| Crystal | Space group | Case | Functional | Result |
|---|---|---|---|---|
| MnFe7B4 | Cmm2 | +2.4% biaxial strain in the (001) plane, other dimensions held | PBEsol | near-Fermi-level density of states (DOS, window half-width ≈ 0.4 eV) 0.890 states/eV per atom; spin polarization near E_F -6.84 %; largest local magnetic moment (spin contribution) 1.881 Bohr magnetons; strain energy per atom 16.66 meV atom⁻¹; average in-plane stress (σ_xx + σ_yy)/2 (tensile > 0) 12.55 GPa |
| Pt3Pd2Ni2 | R3m | - | EAM (force field) | stiffness matrix element C44 53.75 GPa |
| Hf4AlN3 | P63/mmc | - | PET-OMat-S (machine-learned potential) | G_H 118.0 GPa; Hill Young's modulus E_H 293.0 GPa; stiffness matrix element C11 345.2 GPa; stiffness matrix element C12 111.2 GPa; stiffness matrix element C13 119.0 GPa; stiffness matrix element C33 313.0 GPa |
| CoPtFe6 | P4/mmm | under biaxial strain of +1.5% in the (110) plane | PBE | near-Fermi-level density of states (DOS, window half-width ≈ 0.2 eV) 0.557 states/eV per atom; spin polarization near E_F -41.94 %; largest local magnetic moment (spin contribution) 2.833 Bohr magnetons |